Cd2ZnCl6 (space group C2/m), +0.8% biaxial strain in the (010) plane
functional: LDA
calculated bandgap: 3.58 eV